DFT results

trigonal LaInTeO6 [P-31c] was studied in r2SCAN, where its modulus of rigidity equals 54 GPa and its E-modulus equals 142 GPa. Within HSEsol, Al32Si16Te15S [P-4] is found to have a theoretical SOC-corrected band gap of 1.35 eV, a mass per unit volume of 3.31 g/cc and an energy relative to competing phases of 50 meV atom⁻¹. Within r2SCAN, Y2Ni5Si3 [Ibam] is found to have a modulus of rigidity of 47 GPa and an E-modulus of 127 GPa. orthorhombic BaAu3Ga2 [Cmcm] was studied in r2SCAN, where its K0 equals 73 GPa.